formula & space group & case & theory & calculated VBM–CBM gap [eV] \\
\hline
ordered Si$_{0.5}$Ge$_{0.125}$Sn$_{0.375}$ & Cmm2, no. 35 & +1.6% (001) biaxial strain, out-of-plane dimension fixed & r²SCAN & 0.0 \\